Calculated properties

HSE06 on r2SCAN geometries predicts that the 24 In atoms in amorphous phase of InGaZnO4 (3 K/ps quench) (defect-free, quenched sample 8) (remark: such values missed their lab check, which had only other elements; a learned potential made the glass) has a mean absolute ¹¹⁵In NQCC (C_Q) over all In nuclei of 239 MHz, a ¹¹⁵In QCC C_Q (mean magnitude over the 9 atoms with an oxygen coordination number of 5) of 241 MHz and a ¹¹⁵In QCC C_Q (mean magnitude over the 15 atoms with an oxygen coordination number of 6) of 238 MHz.